When neutral hydrogen at an interstitial site in HfSeTe [C2/m, No. 12] (36 atoms per supercell) is calculated with r2SCAN, the average DOS within approximately ±0.4 eV of the Fermi level is 0.195 states/eV per atom.
When a bismuth atom occupying a tin lattice site (next to 1 Ge and 3 Sn) in Sn5Ge7 [P3, No. 143] (1 out of 15) is calculated with r²SCAN+SOC, the average DOS within approximately ±0.4 eV of the Fermi level is 0.189 states/eV per atom.